Crystal, System, Functional, Remark, Result
"thermal ALD of Ir on Ir(111) from Ir(Me-amd)(CO)2, then Zn(C2H5)2", "doses: 10 Pa for 2 s then 100 Pa for 10 s, with 5 s purges, Me-amd: N,N'-dimethylacetamidinate", a mean-field microkinetic model on RPBE//rev-vdW-DF2 (worse than guessing on published processes), "this model missed its lab check; the model has no sink for the precursor's carbon, so any that stays limits growth; no growth of Ir, with solid C favoured; that may be false, as this functional puts deposition too far uphill", net Ir loading per cycle at T = 100 °C 0.00 atoms/nm²; net Ir loading per cycle at T = 200 °C 0.00 atoms/nm²; net Ir loading per cycle at T = 300 °C 0.00 atoms/nm²; net Ir loading per cycle at T = 400 °C 0.00 atoms/nm²
"thermal ALD of IrSi on Si-terminated IrSi(011) (axes b < a < c) from Ir(CH2CHCH2)(CO)3, then SiH3N(CH3)2", "doses: 10 Pa for 2 s then 100 Pa for 10 s, with 5 s purges", a mean-field microkinetic model on r2SCAN+rVV10//rev-vdW-DF2 (worse than guessing on published processes), "this model missed its lab check; growth from the precursor alone may be false; the model has no sink for the precursor's carbon, so any that stays limits growth; unlimited, CVD-like growth from an endless supply of gas, off the film's composition, with solid C favoured", net Ir loading per cycle at T = 300 °C 2.5 atoms/nm²; net Si loading per cycle at T = 300 °C 4.1 atoms/nm²; net Ir loading per cycle at T = 400 °C 20 atoms/nm²; net Si loading per cycle at T = 400 °C 34 atoms/nm²